Computed values

At the rev-vdW-DF2 level, S in-diffusion at Ni/Si-terminated NiSi(111) (axes b < a < c, 1.3 S atoms/nm², from its most stable site on the surface to that up to 2.15 Å deep) (remark: not checked against measurements; rough, as the saddle is mainly a motion of other atoms; the saddle leads to a state with a displaced host atom) shows a ZPE correction to the activation energy of 0 eV and an attempt frequency at 300 °C of 1.9e+12 s⁻¹.